DFT results

According to PBEsol, MoNb2TiB4C2 (space group R3m, No. 160) has a modulus of rigidity of 182 GPa and a Young's modulus (Y) of 455 GPa.

At the r2SCAN level, K3Cu2MgF9 (space group Cmcm) shows a modulus of rigidity of 27 GPa and a Young's modulus (Y) of 71 GPa.

At the r2SCAN level, Ta2MnSi4N9 (space group P3m1, No. 156) shows a modulus of rigidity of 69 GPa and a Young's modulus (Y) of 169 GPa.

According to r2SCAN, Ta3SiC (space group Cmcm, No. 63) has a modulus of rigidity of 134 GPa and a Young's modulus (Y) of 341 GPa.

According to r²SCAN+U, AlTiTaO6 (space group P42nm) has a modulus of rigidity of 130 GPa and a Young's modulus (Y) of 331 GPa.

According to r²SCAN+rVV10, GaAg2Rb2CsS4 (space group P2_1/c, No. 14) has a modulus of rigidity of 7 GPa and a Young's modulus (Y) of 19 GPa.

At the r2SCAN level, PdLiH (space group P4/mmm, No. 123) shows a modulus of rigidity of 41 GPa and a Young's modulus (Y) of 108 GPa.

According to r²SCAN+rVV10, CsI2Cl5 (space group P-1, No. 2) has a modulus of rigidity of 5 GPa and a Young's modulus (Y) of 14 GPa.

According to r²SCAN+rVV10, PbSb2Te (space group R3m) has a modulus of rigidity of 22 GPa and a Young's modulus (Y) of 55 GPa.

At the r²SCAN+rVV10 level, HgCd2SeS2 (space group Cmc21) shows a modulus of rigidity of 14 GPa and a Young's modulus (Y) of 40 GPa.

According to PBEsol, ZnIr5NiLi3 (space group Cm, No. 8) has a modulus of rigidity of 67 GPa and a Young's modulus (Y) of 176 GPa.

At the r2SCAN level, Cu2MgZrO4 (space group C2/m) shows a modulus of rigidity of 46 GPa and a Young's modulus (Y) of 123 GPa.